Simulation summary

Crystal  Symmetry  Method  Shear modulus [GPa]  Young's modulus of elasticity [GPa]
Ca16CrMo15O48  P-1  r2SCAN+U  84  219
LaMo<sub>6</sub>S<sub>8</sub>  R-3  DFT (r2SCAN)  46  117
Y<sub>2</sub>Ti<sub>3</sub>O<sub>9</sub>  Pnma  DFT (r2SCAN)  91  232
C49 HfSi<sub>2</sub>  -  DFT (r2SCAN)  102  245